First-principles data

theta-aluminium oxide, (100) face, 11.6 Å thin film; PBE; surface energy: 0.61 J/m2 [experiment: Al2O3 (phase not stated): mean surface energy 0.905 J/m² (face)]
AlGaIn2P4 (Cm); PBEsol; lattice constant a: 14.87 Å; lattice constant b: 3.993 Å; lattice constant c: 6.908 Å; density: 4.116 g/cm³; mean distance to the nearest neighbour: 2.407 Å; β of the conventional cell: 117.7 °
PbSiGe2 (P3m1), (11-20) face, 10.4 Å thin film; PBEsol; surface energy: 0.67 J/m2
Cu5Au2Pd (P4/mmm); vdW-DF-cx; density of states within about 0.4 eV of the Fermi level: 0.267 states/eV per atom
GaAlP2 (P3m1), (11-20) face, 7.8 Å thin film; PBE; surface energy: 0.72 J/m2
Zn2AsBr (R3m), sheet, 2L; optB88-vdW; work function: 4.12 eV
Hf2TiNbN4 (Pmn21), Na substituting for Hf (site 2 of 2), 12.5% Na; PBE; density of states within about 0.4 eV of the Fermi level: 0.289 states/eV per atom
BaSrLiReO6 (F-43m); PBE; electron effective mass: 0.98 m_e